Simulation summary

crystal & case & theory & remark & guest harm. vib. freq. (highest, glass fixed) [1/cm] & 2nd highest harmonic eigenfrequency of the guest with the glass immobilised [1/cm] \\
\hline
amorphous-phase LaAlO3 & one Ar atom, at one cell's bottleneck, in a ring of 1 Al, 3 La and 4 O atoms, centred 1.14 Å from the nearest atom of the undisturbed glass, closest contact Ar to O 2.52 Å, at the transition state & r²SCAN+rVV10 & a learned potential made the glass; bonds of the glass change & 300 & 190 \\